First-principles data

Crystal & Space group & System & Theory & Remark & Result \\
\hline
m-HfO₂ & - & Feᵢ center, charge +3, spin 3/2, about Ci symmetry, nucleus: O with 3 Hf at 2.07 to 2.08 Å, 3.63 Å from the atom with the most spin, mean of 2 alike & r2SCAN on HSE06 geometries & in a test radical the isotropic part was over 25% off the all-electron value & isotropic ¹⁷O hyperfine coupling a -0.66 MHz; axial ¹⁷O hyperfine coupling b (A∥ = a + 2b) -0.52 MHz \\
α-quartz SiO2 & P3221 & Re on Si's site, charge -1, spin 2, about C2 symmetry, nucleus: O with 1 Si at 1.57 Å and 1 Re at 1.95 Å, 1.95 Å from the atom with the most spin, mean of 2 alike & PBEsol on HSE06 geometries & the ground state is unsure & isotropic ¹⁷O hyperfine coupling a -3.95 MHz; axial ¹⁷O hyperfine coupling b (A∥ = a + 2b) 2.49 MHz; quadrupole coupling eQVzz/h of ¹⁷O -3.72 MHz; net spin on the atom (in its Voronoi cell) 0.199 electrons \\